{"compound": "ZrNiCuSi2", "space_group": "I-4m2, tetragonal", "system": "uniaxially strained by +2.4% along [100], zero transverse strain", "method": "r2SCAN", "theoretical Eg [eV]": 0.00}
{"compound": "AlIn3O4", "space_group": "Amm2, orthorhombic", "method": "SevenNet-l3i5 (machine-learned potential)", "polycrystalline shear wave velocity [km s⁻¹]": 1.944, "Debye characteristic temperature from elastic data [K]": 250.0}
{"compound": "Cu2CdSiS2TeSe", "space_group": "P1, triclinic", "method": "HLE17", "electron effective mass [m_0]": 0.20}
{"compound": "TaW3", "space_group": "Cmcm, orthorhombic", "method": "HSE06", "theoretical Eg [eV]": 0.00}
{"compound": "Mg2Al2Se5", "space_group": "P-3m1, trigonal", "method": "r2SCAN+D4", "theoretical minimum direct band gap [eV]": 1.862}
{"compound": "GaAl2P3", "space_group": "I-4m2, tetragonal", "system": "+2.4% [001] uniaxial strain", "method": "r2SCAN", "⟨ε⊥⟩ [%]": -0.737}
{"compound": "K2PbSnBi2", "space_group": "P3m1", "method": "LAK", "ΔHf [eV/atom]": -0.34}
{"compound": "Pb5Se4Te", "space_group": "R-3m, rhombohedral", "method": "GFN1-xTB (tight binding)", "remark": "without LO-TO splitting", "ω_max(Γ) [cm-1]": 191}
{"compound": "SiGe7", "space_group": "P3m1", "method": "HSE06", "remark": "doubtful: it includes the strain energy of another functional's geometry", "ΔHf [eV/atom]": 0.01}
{"compound": "hafnium trisulphide (HfS3)", "space_group": "P21/m, monoclinic", "system": "+5.4% [100]/[010] shear strain", "method": "MACE-MPA-0+D3(BJ) (machine-learned potential)", "ΔE vs. the undeformed cell [meV/atom]": 6.196, "shear component of the stress tensor [GPa]": 1.851}
{"compound": "Ca2MgCo2", "space_group": "Immm, orthorhombic", "method": "HSE06", "theoretical Eg [eV]": 0.00}
{"compound": "Be2STe", "space_group": "I-42d, tetragonal", "system": "under biaxial strain of +1.2% in the (001) plane", "method": "r2SCAN", "remark": "without LO-TO splitting", "ω_max(Γ) [cm-1]": 579}
{"compound": "Ga4BP5", "space_group": "R3m, rhombohedral", "method": "GW (G₀W₀@HSE06)", "theoretical Eg [eV]": 1.74}
{"compound": "YSc2InN4", "space_group": "P4/mmm", "system": "-1% biaxial strain in the (001) plane", "method": "r2SCAN", "remark": "doubtful", "lowest zone-center optical phonon frequency (negative if imaginary) [cm-1]": -67.82}
{"compound": "Cd2ZnSeTe2", "space_group": "P3m1, trigonal", "method": "r2SCAN", "unit-cell parameter a [Å]": 4.428, "c-axis lattice parameter [Å]": 10.88, "density [g/cm^3]": 5.614, "mean nearest-neighbor separation [Å]": 2.644}
{"compound": "Li3H3ICl2Br3", "space_group": "Cm, monoclinic", "method": "rSCAN", "remark": "doubtful: it includes the strain energy of another functional's geometry", "ΔHf [eV/atom]": -1.11}